Mo5B3 (space group I4/mcm) was studied in isotropic Eliashberg theory in r2SCAN, where its superconducting T_c within the isotropic approximation to Eliashberg theory equals 6.9 K.

Sc3MgAg4 (space group P4/mmm, No. 123) was studied in r2SCAN, with independent particles, where its k_film(248 nm) equals 1.48 and its thin-film refractive index (n) at λ = 248 nm equals 1.89.

Within DFT-HSE06, germanium ditelluride (space group P2_1/c, No. 14) is found to have a computed smallest direct band-gap energy E_g,dir of 1.27 eV.

Within DFT-r2SCAN, Mg2RuSn (space group Fm-3m, No. 225) is found to have a volume per atom of 17.9 Å³ per atom.

1T-titanium diselenide (space group P-3m1, No. 164) (gap: HSE06, wavelength: 193, period: 100, width: 30, height: 150) was studied in an index that was given by hand (remark: with an index that was given by hand), where its wire grid polarizer contrast ratio at 193 nm equals 15.9 dB, its wire-grid transmission for the passed polarisation at 193 nm equals 29 %, its thin-film refractive index (n) at λ = 193 nm equals 1.58 and its k_film(193 nm) equals 1.02.

Within DFT-r2SCAN, Sc4O4SeS2 (space group Pc, No. 7) is found to have a lattice thermal conductivity along the most conductive direction at 300 K (BTE, r2SCAN) of 7.23 W/(m K).

Within DFT-r2SCAN, chalcopyrite magnesium silicon arsenide is found to have a modulus of rigidity of 32 GPa and a tensile modulus of 83 GPa.

Within r2SCANh, Li7SbO6 (space group R3) is found to have a static ε_r of 9.0.

Within DFT-r2SCAN, TaMo3 (space group Pm-3n) is found to have a degree of current spin polarization (negative when minority-spin dominated) of 0.00 %, a smallest principal plasma frequency of 3.92 eV, a largest principal plasma frequency of 3.92 eV, a resistivity scaling figure of merit ρ_0 × λ of 12.4 10⁻¹⁶ Ω m², a (ρλ)_min (best transport axis) of 12.4 10⁻¹⁶ Ω m² and a ρ × λ (worst-case axis) of 12.4 10⁻¹⁶ Ω m².

The (102) face of SrCaSi (space group Pnma, No. 62) was studied in r2SCAN+rVV10, where its E_surf equals 0.88 J/m².

BaSn3O4 (space group P-62c) was studied in r2SCAN+rVV10, where its maximum acousto-optic figure of merit M_2 for longitudinal waves equals 50.65 10⁻¹⁵ s³/kg, its maximum n⁷p²/(ρv) for Brillouin scattering equals 706.2 10⁻⁹ m² s/kg, its pressure coefficient of the mean refractive index equals 28.28 10⁻³ per GPa and its maximum stress-optic constant C equals 27.7 per TPa.

Within DFT-HSE06, Mg3TeSe2 (space group Cmc2_1, No. 36) is found to have a computed band gap E_g of 3.44 eV.